Simulation summary

Ba3P4Sb2 (space group P21/c) by r2SCAN -> mean atomic volume 31.1 Å³ per atom
Zn4InP5 (space group P2/m) by r²SCAN+rVV10 -> magnetization M 0.00 μ_B/atom
(0 0 1)-oriented B4Fe3MnPd surface (space group P42mc) by r2SCAN -> surface energy 1.88 J/m^2
Fe2MnNi3O8 (space group Imma) by HSE06 -> largest atom-resolved magnetic moment 3.73 μ_B, magnetisation μ0M 0.00 T, energy gain of the FM state over the most stable alternative spin configuration -121 meV per magnetic atom